We ran MACE-MPA-0 (machine-learned potential) on trigonal SrRh2Se6 (P-31m) and found that its Voigt–Reuss–Hill shear modulus is 17.80 GPa, its VRH-averaged elastic modulus E is 48.28 GPa, its C11 is 98.95 GPa, its C12 is 66.48 GPa, its C13 is 35.54 GPa and its C33 is 61.97 GPa.
We ran PBEsol+DMFT on tetragonal IrCoAl2 (P4/mmm) ((001)-plane biaxial strain: +3%) and found that its max. long-lived d moment (PM state) is 0.273 Bohr magnetons, its maximum instantaneous local moment of a d shell is 1.366 Bohr magnetons and its quasiparticle mass enhancement factor m*/mb is 1.519.
As measured, Bi2Te3 (R-3m) has a hole mass of 0.21 m_e (300 K). When Bi2Te3 (P-3m1) is calculated with PBEsol+D3(BJ), the directional harmonic mean hole mass ⟨1/mh*⟩⁻¹ is 0.450 m0.
We ran MACE-MPA-0 (machine-learned potential) on tetragonal Fe8GaP4 (I4/m) and found that its ΔEf is -0.28 eV/atom.